Computed values

| crystal | space group | functional | ωp [eV] | rms electron group velocity at EF [×10⁵ m/s] | product of electrical resistivity ρ and carrier mean free path λ [×10⁻¹⁶ Ω m²] | smallest intraband plasma frequency [eV] | max. plasma freq. [eV] | electrical resistivity times electron mean free path (ρ·λ) for transport along the best axis [×10⁻¹⁶ Ω m²] |
|---|---|---|---|---|---|---|---|---|
| Au1 Ir1 Sc2 | P4/mmm, No. 123 | r²SCAN | 5.31 | 6.57 | 12.0 | 4.54 | 6.58 | 7.90 |